Calculated properties

Formula; Space group; System; Functional; Remark; Result
Sc6Ir5Pt; #65; neutral missing scandium atom (next to 7 Ir, 1 Pt and 6 Sc), 36 atoms per supercell; HSE06; -; density of states N(E) averaged over approximately E_F ± 0.4 eV 0.252 states/eV per atom
ZrTaC2; #166; -; OFR2; -; density of states N(E) averaged over approximately E_F ± 0.4 eV 0.266 states/eV per atom
MgNi6As2P2; Amm2; -; r2SCAN-L; doubtful: it includes the strain energy of another functional's geometry; excess enthalpy over a mechanical mixture of P-6m2 MgNi6As4 and P-6m2 MgNi6P4 -5.463 meV atom⁻¹
Sr2Pd4GeAs3; #115; neutral missing arsenic atom (4-fold site), 30-atom supercell, elemental reference states; BEEF-vdW; doubtful: it includes the strain energy of another functional's geometry; formation enthalpy 0.88 eV
A15 W3Si; -; -; PET-OMat-S (machine-learned potential); -; "longitudinal sound speed in the polycrystalline material 5.507 km s⁻¹; transverse sound velocity v_t of the polycrystalline aggregate 3.084 km s⁻¹; Debye characteristic temperature from elastic data 413.1 K"
LaAu2Zn2(100); #139; film thickness 8.2 Å; WC; -; calculated energy band gap 0.00 eV
SnPtO4; #12; -; r2SCAN+rVV10; -; calculated energy band gap 2.42 eV
In4Ga4As5Sb3; #38; germanium atom occupying an antimony lattice site (site 2 of 2), sublattice concentration 1/6; r²SCAN; -; substitutional energy 0.63 eV
SrAuO2; #12; nitrogen atom occupying an oxygen lattice site (4-fold site), sublattice concentration 1/12; r2SCAN+D3(BJ)-ATM; -; "total spin magnetic moment of the cell 1 μB; largest atomic spin magnetic moment 0.599 μB"
lanthanum phosphate; #180; tin atom occupying a phosphorus lattice site, sublattice concentration 1/6; LDA; -; "total spin magnetic moment of the cell 0.976 μB; largest atomic spin magnetic moment 0.103 μB"
MgZn3SeSTe2; #5; -; SevenNet-l3i5 (machine-learned potential); -; formation energy from the elements -0.71 eV/atom
ruthenium monoboride(110); #109; film thickness 4.0 Å; optPBE-vdW; doubtful: it includes the strain energy of another functional's geometry; γ_surf 3.09 J m⁻²
Cs2Cd2AsBi; #99; gallium atom occupying a cadmium lattice site, sublattice concentration 1/8; HSE06; doubtful: it includes the strain energy of another functional's geometry; substitutional energy 0.46 eV
La2PdGe2; C2/m; Pt substituting for Pd, 1 in 6; r²SCAN; -; substitutional energy -0.52 eV
Ca2PtAl3; #166; magnesium atom occupying a calcium lattice site, doped with 12.5% magnesium; r²SCAN; -; density of states N(E) averaged over approximately E_F ± 0.4 eV 0.403 states/eV per atom
Tl2HfSe3; P21/m; sheet, 2 layers; HISS+SOC; -; electron affinity χ 3.27 eV